DFT results

* β-Si3N4(0001) surface with 6.0 NH2 and 6.0 NH groups per nm², surface N atom (bonded to 2 H, and to Si of the adsorbate; accepting an H bond from N, donating an H bond to N; 1.0 Å above the adsorbate-free surface's top heavy atom) beside reacted SiF2 (turned into F2H2NSi (with NH2 from the slab, on Si)), surface coverage 0.67 nm⁻²: HSE06 ΔSCF on r2SCAN+rVV10 geometries (remark: its lab check passed, but had no case like this; other products may be lower) BE(N 1s) relative to E_vac of the surface prior to adsorption (single-line experimental calibration) 402.63 eV, ΔBE(N 1s) vs. the substrate peak 2.20 eV
* a-SiO2 (4.1 OH/nm²), N atom (in a molecule with no bond to the surface; bonded to 3 C; accepting an H bond from O) of intact adsorbed NEt3, surface coverage 0.69 nm⁻²: PBEsol ΔSCF on r2SCAN+rVV10 geometries (remark: its lab check passed, but had no case like this; one small patch, and a learned potential made the glass; the surface is metastable, as it has a lower form; at best metastable, as a reacted form is lower) BE(N 1s) relative to E_vac of the surface prior to adsorption (single-line experimental calibration) 404.96 eV
* bare TiN (100) substrate, N atom (bonded to 2 C and Hf, and to Ti of the surface; N-C 1.46 Å, N-Hf 2.10 Å, N-surface Ti 2.39 Å) of intact adsorbed Hf(NMe2)4, surface coverage 0.86 nm⁻²: r2SCAN ΔSCF on r2SCAN+rVV10 geometries (remark: its lab check passed, but had no case like this; the hole is probably overscreened in this small cell) binding energy Eb of the nitrogen 1s level with respect to the Fermi energy after calibration to one experimental line 399.54 eV, ΔBE(N 1s) vs. the substrate peak 2.32 eV, N 1s core-level shift from the substrate line (final-state part only) 1.15 eV
* H-covered Ru(0001) (θ = 1 ML, fcc sites), N atom (in C7H20NSi, which has no bond to the surface; bonded to H, 2 C and Si) of reacted SiMe3(NEt2) (turned into C7H20NSi (with H from the slab, with no bond to the surface)), surface coverage 0.99 nm⁻²: RPBE ΔSCF on r2SCAN+rVV10 geometries (remark: its lab check passed, but had no case like this; other products may be lower; the hole is probably overscreened in this small cell; a charge-transfer final state, so the main line may lie higher) binding energy Eb of the nitrogen 1s level with respect to the Fermi energy after calibration to one experimental line 401.80 eV
* a-HfO2 (6.7 OH/nm²), N atom (bonded to 2 C and Si, and to Hf of the surface) of intact adsorbed SiMe3(NMe2), surface coverage 0.84 nm⁻²: PBEsol ΔSCF on r2SCAN+rVV10 geometries (remark: its lab check passed, but had no case like this; one small patch, and a learned potential made the glass) BE(N 1s) relative to E_vac of the surface prior to adsorption (single-line experimental calibration) 403.54 eV